monoclinic P21/c Hf0.5Zr0.5O2 with 18.8% cation-site Sb doping and 4.69% of O sites vacant for charge compensation, no applied stress, one SQS realization with cell contents Hf13Zr13Sb6O61 / PBEsol (remark: not checked against measurements) / pseudocubic short-axis length 5.173 Å / median of the three pseudocubic lattice parameters 5.195 Å / pseudocubic long-axis length 5.385 Å
corundum (alumina), Pd_Al center, charge state +1 / PBEsol / smallest eigenvalue of the on-site force-constant matrix of Pd 42.3 eV/Å² / intermediate principal value of the onsite force-constant tensor Φii of the palladium atom 45.5 eV/Å² / maximum principal value of the onsite force-constant tensor Φii of the palladium atom 45.5 eV/Å²
epitaxial Pt strained to the in-plane lattice of W(100) / RPBE (remark: the same calculation in r2SCAN+rVV10 missed its lab check on wetting) / ΔE per atom for adding monolayer 1 from unstrained bulk metal (< 0 for wetting) -1.40 eV / formation energy per atom of monolayer 2 relative to the unstrained bulk metal -0.15 eV / formation energy per atom of monolayer 3 relative to the unstrained bulk metal 0.36 eV / Δγ = (EML/sub − E_sub − N E_bulk)/A -2.19 J/m^2 / cohesive energy per atom of the first monolayer on the substrate, including film–substrate bonding, vs. free atoms (positive = bound) 6.22 eV / ΔE_bury per atom (first ML beneath one substrate layer) 2.02 eV
clean Ru(0001) surface, C atom (in C10H9Ru; bonded to H, 2 C and Ru, and to Ru of the surface; one of 2 alike) of the adsorbed product of the step RuCp2 → C10H9Ru* + H* (RuCp2 dissociates at a C-H bond of a ring), surface coverage 0.99 nm⁻² / r2SCAN+rVV10 (remark: the product may have lower forms) / r(C-H) 1.08 Å / shortest C-C bond distance 1.43 Å / maximum C–C bond length 1.50 Å / r(C-Ru) 2.17 Å / distance from adsorbate C to the bonded surface Ru atom 2.39 Å / perpendicular height above the outermost heavy atom of the adsorbate-free substrate 2.4 Å
diffusion of the Co vacancy along the coincidence interface of B20 CoSi(001) with N-terminated TiN(111), 6:15 coincidence cell, rotation angle 0°, TiN strained by 1.5% and -2.4% / RPBE (remark: the same calculation in r2SCAN missed its lab check; an idealized interface; not relaxed in its magnetic state; the interface was relaxed in a higher electronic state) / activation energy for migration along [100] 1.78 eV / activation energy for migration along [010] 2.32 eV
BF⁺ formation from gas-phase BFI (e⁻ + BFI → BF⁺ + I + 2e⁻) / CCSD(T)//ωB97X-D3(BJ) (remark: not checked against measurements) / thermodynamic energy threshold E_thr at 0 K 12.22 eV
second intermediate in the aqueous cleavage of the Si-N bond of Si(CH3)2(NH2)-NHSiH3 (a cluster model of SiCN) by HF with H3O⁺, 3 further explicit waters, etchant at 1 mol/L, its parts already together, associative path; at this point: adduct / ωB97M-V/SMD//B3LYP-D4 / Si–N(leaving group) Wiberg bond index 0.41 / IAO charge on the central Si atom 1.64 e / IAO-derived partial atomic charge on the N being displaced -0.94 e / WBI of the newly formed Si–F bond 0.57
α-cristobalite SiO2(101) with 4.9 single silanols per nm², O atom (in C13H17HfO4; bonded to C and Hf; accepting an H bond from O) of the adsorbed product of the step O-Hf(MeCp)2(OMe)* + O3 → O-Hf(MeCp)(OMe)(MeCpO3)* (earlier: Hf(MeCp)2Me(OMe) binds at O-H and loses Me as CH4), coverage 0.61 per nm² / r2SCAN ΔSCF on r2SCAN+rVV10 geometries (remark: its lab check passed, but had no case like this; the product may have lower forms) / O 1s binding energy (referenced to the vacuum level of the adsorbate-free surface, calibrated to one measured line) 537.46 eV / binding energy offset of the oxygen 1s photoemission peak from the substrate's own peak -0.51 eV / initial-state contribution to the O 1s core-level shift relative to the substrate peak 0.16 eV / O 1s core-level shift from the substrate line (final-state part only) -0.67 eV
bare amorphous InGaZnO4, Cl atom (bonded to Hf, and to Zn of the surface) of intact adsorbed HfCl4, coverage 0.86 per nm² / PBEsol ΔSCF on r2SCAN+rVV10 geometries (remark: its lab check passed, but had no case like this; one small patch, and a learned potential made the glass) / Cl 2p3/2 binding energy (referenced to the vacuum level of the adsorbate-free surface, calibrated to one measured line) 204.93 eV
gallium nitride, Au_i center, charge-state-specific ground-state geometry / DD-r2SCAN (remark: not checked against measurements) / defect relaxation volume in charge state +1 at EF = E_VBM 22.8 Å³ / relaxation volume of the defect with charge +1, electron chemical potential at the CBM 28.8 Å³ / sensitivity of the defect formation energy to biaxial tensile strain in the (001) plane, charge state +1, electron chemical potential at the VBM -410 meV/% / rate of change of the formation energy with uniaxial-stress tensile strain along [100], q = +1, Fermi energy at the valence band edge, lowest value over orientations -167 meV/% / strain coefficient of the formation energy (tension positive) for uniaxial loading along [100] with free lateral relaxation, most positive over orientations, charge +1, Fermi level at EV -79 meV/%
cobalt disilicide [No. 225], random distribution of B on the Si sublattice, 9% of Si sites, equivalent to 5.8 per 100 total lattice sites / r2SCAN on PBEsol geometries (remark: many defects may have changed form on relaxing) / approximate Co share of the projected DOS at the Fermi level 80 % / approximate Si share of the projected DOS at the Fermi level 18 % / approximate B share of the projected DOS at the Fermi level 2 %
Nb substituting for Hf at the 180° domain wall on (010) in ferroelectric orthorhombic (Pca2_1) HfO2, same tetragonal distortion in both domains, no polar-layer offset, q = +1, defect at nonpolar parent coordinates (0, 0, 0), 53 Å² of DW per defect, DW motion without O leaving its cation tetrahedron / LDA on r2SCAN+rVV10 geometries (remark: not checked against measurements; uncorrected for its images' field, which can attract the wall) / Eb (wall step through the defect, easier direction) 0.325 eV / energy barrier for the domain wall to step through the defect in the harder direction 0.339 eV / largest overall uphill energy for the domain wall to get past the defect, easier of the two directions 0.384 eV / highest overall energy barrier for domain-wall motion past the defect in the harder direction 0.386 eV
reaction CN* → C* + N* on Si-terminated PtSi(011) (axes b < a < c) / harmonic transition-state theory on optB88-vdW//rev-vdW-DF2 (remark: the same calculation in rev-vdW-DF2 missed its lab check on barriers; the surface itself rearranges; a much lower path may exist) / 200 °C forward rate constant, log10(k/s⁻¹) -26.0 / 300 °C forward rate constant, log10(k/s⁻¹) -19.5 / 400 °C forward rate constant, log10(k/s⁻¹) -14.9 / log10(k_rev/s⁻¹) at 300 °C, per site at unit coverages 4.8
polar orthorhombic (Pca21) Hf0.5Zr0.5O2 with Ga on 3.12% of the cation sites and Ta on 3.12% of the cation sites, stress-free, one quasi-random Hf15Zr15GaTaO64 cell, uniform polarization reversal with oxygen crossing the cation planes, through Pbcm / r2SCAN+rVV10 (remark: not checked against measurements) / energy barrier to polarisation reversal, ΔEb 144.5 meV per formula unit / energy difference between the reversed and initial states at fixed dopant positions -0.4 meV per formula unit / spontaneous polarisation along c, taken as half the switched charge 69.9 μC/cm2
V_O defect in the Ti3AlC(001)–a-HfO2–Ti3AlC(001) sandwich, 1.8 angstrom from the electrode's outer atomic plane at interface no. 1, bonding partners 1 Al and 2 Hf, 7.2×10¹³ per square centimetre / LAK (remark: one site in one model; only its sign was checked against measurements) / ΔΦe, positive for increasing effective work function 0.00 eV
monoclinic HfO2 [P21/c], interstitial H next to interstitial H, net spin 1 μB at charge +1 and 0 μB at charge 0, in a metastable form at charge +1 / r2SCAN (remark: one charge is never the lowest (negative U); one vibration describes it poorly; the host also self-traps holes; from an extrapolated curve; such barriers missed their lab check, and real ones can be far lower) / Eb,p (classical, CC diagram, q = 0 before capture) 0.41 eV
amorphous In-Ga-Zn oxide (In:Ga:Zn = 2:1:2), 11 non-hydroxyl O atoms (those within 4 Å of the defect) at interstitial H (charge -1; as a hydroxyl; nearest metals Zn at 2.3 Å, In at 2.5 Å, Zn at 2.5 Å, In at 2.6 Å and Ga at 2.7 Å) / r2SCAN (remark: not checked against measurements; a learned potential made the glass; it may ionize in a larger cell; metals trap two of the electrons, and in HSE06 such forms are almost never as stable as charge +1; includes a lasting rearrangement of the glass; without the cell's charged background, about 0.2 eV higher per unit of positive charge) / mean initial-state chemical shift in O 1s binding energy with respect to the same sites in the defect-free host -0.04 eV
K2SrIn7 [Cmcm], r2SCAN structure, axes a < b < c / PBEsol / ballistic conductance per unit area across the (001) plane 0.159 ×10¹⁵ S/m² / ballistic conductance per unit area across the (100) plane 0.220 ×10¹⁵ S/m² / ballistic conductance per unit area across the (010) plane 0.176 ×10¹⁵ S/m² / ballistic conductance per unit area across the (110) plane 0.214 ×10¹⁵ S/m² / ballistic conductance per unit area across the (101) plane 0.219 ×10¹⁵ S/m² / ballistic conductance per unit area across the (011) plane 0.181 ×10¹⁵ S/m²
free pair of neutral phosphorus and tin atoms, spin treatment: unrestricted, state: lowest found / scalar-relativistic r2SCAN / difference between the numbers of majority- and minority-spin electrons at 0.25 Å 1 / difference between the numbers of majority- and minority-spin electrons at 0.3 Å 1 / difference between the numbers of majority- and minority-spin electrons at 0.35 Å 1 / difference between the numbers of majority- and minority-spin electrons at 0.4 Å 3 / difference between the numbers of majority- and minority-spin electrons at 0.45 Å 1 / difference between the numbers of majority- and minority-spin electrons at 0.5 Å 1
aluminum nitride, Al_N center, charge -1, spin 1/2, about Cs symmetry, nucleus: Al with 3 N at 1.87 to 1.91 Å and 1 Al at 2.27 Å, 2.27 Å from the atom with the most spin, mean of 2 alike / DD-PBE0 on HSE06 geometries (remark: the isotropic part lacks core polarization) / a_iso(²⁷Al) 222 MHz / ²⁷Al dipolar hyperfine coupling b (A∥ = a_iso + 2b) 22.2 MHz
single Cu adatom on W(110) with 0.25 ML Pb substituted into the top layer / r2SCAN+rVV10 (remark: the added element's arrangement is assumed) / d_min(adatom–W) at the lowest-energy adsorption site 2.56 Å / had at the global-minimum site (zero at the clean surface's outermost atom) 0.98 Å / net atomic charge from Bader analysis at the most stable site -0.27 e / adatom local spin magnetic moment, magnitude, by Hirshfeld analysis at the energetically most favourable site 0.00 μB
4H-silicon carbide, C_i–O_i, 4H, q = +2, C site (4 × Si at 1.88–1.90 Å) / r2SCAN / Bader effective charge of an individual Si atom at a distance of 2.8 Å from the defect center 2.84 e / mean QTAIM charge q(C) of 3 atoms 3.2 Å from the centre of the defect -2.70 e / Bader effective charge of an individual C atom at a distance of 3.3 Å from the defect center -2.74 e / mean QTAIM charge q(Si) of 2 atoms 3.3 Å from the centre of the defect 2.74 e / mean QTAIM charge q(C) of 2 atoms 3.8 Å from the centre of the defect -2.75 e
wz-Al0.67Sc0.33N with a cation-site B concentration of 8.33%, (0001) film, εxx = εyy = -1%, single SQS cell (Al28Sc16B4N48) / r2SCAN+rVV10 / crystal density 3.404 g cm⁻³ / effective IR-active phonon frequency for E ⊥ c 612 1/cm / effective frequency of polar phonons polarized along c 437 1/cm
Al(CH3CH(CH2)CH3)Cl adsorbed on Al-terminated Al3Ta(110) / RPBE//rev-vdW-DF2 (remark: the same calculation in rev-vdW-DF2 missed its lab check) / formation energy ΔEf with respect to solid aluminum and gaseous CH4, HCl and H2 1.71 eV